- Pca2_1 HfO2 (110) slab in vacuum (8 cation layers), P ∥ c, 3 HCl(ads) per face, 36 Å² cell: PBEsol on r2SCAN+rVV10 geometries (remark: not checked against measurements; some molecules are loosely bound and turn easily; sensitive to the arrangement of H) magnitude of the vacuum-level step across the film 0.19 eV
- unsupported (110) nanosheet comprising 6 cationic layers of t-ZrO2 (P42/nmc), hkl in the 3.6 × 3.6 × 5.2 Å cell setting, 1 NH3/26 Å² adsorbed on each face: r2SCAN on r2SCAN+rVV10 geometries (remark: not checked against measurements; it may have no barrier to the lower form; sensitive to the arrangement of H; only metastable) magnitude of the vacuum-level step across the film 0.05 eV